First-principles data

DD-PBE0 on HSE06 geometries predicts that interstitial F paired with a single vacancy in c-elemental silicon (charge 0, spin 1/2, about Cs symmetry, nucleus: Si with 3 Si at 2.35 to 2.48 Å, 3.84 Å from the atom with the most spin, mean of 2 alike) (remark: the isotropic part lacks core polarization) has an isotropic ²⁹Si hyperfine coupling a of -33.3 MHz and an axial ²⁹Si hyperfine coupling b (A∥ = a + 2b) of -1.61 MHz.
PBEsol on HSE06 geometries gives a vacant O site paired with Sn substituting for Si in α-quartz silicon(IV) oxide (P3221) (charge +1, spin 1/2, about C1 symmetry, nucleus: Si with 4 O at 1.60 to 1.62 Å, 3.29 Å from the atom with the most spin) (remark: this charge is never the stable one; the isotropic part lacks core polarization) an isotropic ²⁹Si hyperfine coupling a of -17.6 MHz and an axial ²⁹Si hyperfine coupling b (A∥ = a + 2b) of -1.90 MHz.
hybrid DFT (HSE06) predicts that interstitial Ti in β-trisilicon tetranitride (P63/m) (charge +1, spin 3/2, about S6 symmetry, nucleus: Si with 4 N at 1.73 to 1.74 Å, 4.53 Å from the atom with the most spin, mean of 6 alike) (remark: the isotropic part lacks core polarization) has an isotropic ²⁹Si hyperfine coupling a of -0.65 MHz and an axial ²⁹Si hyperfine coupling b (A∥ = a + 2b) of 0.13 MHz.
DD-PBE0 on HSE06 geometries gives Mg substituting for Si in 4H-carborundum (4H polytype, charge +1, spin 3/2, on the quasi-cubic site of Si, about C3v symmetry, nucleus: Si with 4 C at 1.88 to 1.89 Å, 2.93 Å from the atom with the most spin) (remark: the isotropic part lacks core polarization) an isotropic ²⁹Si hyperfine coupling a of -2.35 MHz and an axial ²⁹Si hyperfine coupling b (A∥ = a + 2b) of -0.17 MHz.
r2SCAN on HSE06 geometries gives a vacant O site paired with B substituting for Si in sinoite (disilicon dinitride oxide) (charge 0, spin 1/2, about C1 symmetry, nucleus: Si with 3 N at 1.73 to 1.74 Å, with the most spin) (remark: the isotropic part lacks core polarization) an isotropic ²⁹Si hyperfine coupling a of -886 MHz and an axial ²⁹Si hyperfine coupling b (A∥ = a + 2b) of -56.9 MHz.